Computed values

When Hg5Cd3Se4Te4 (No. 160) is calculated with r2SCAN, the volume is 32.4 Å³/atom.
When MgPb2Si2O7 (No. 113) is calculated with PBEsol, the elastic Debye temperature is 334.9 K.
We ran HSE06+D3 on PtHf3S2Se6 (No. 10) (uniaxial strain ε = +0.5% along [010]) and found that its longest distance from Pt to its first shell of neighbours is 2.554 Å and its mean transverse strain is -0.093 %.
We ran r2SCAN on AlAuSe2 (No. 122) and found that its lowest optical phonon at the zone centre (negative if imaginary) is -29.22 cm⁻¹.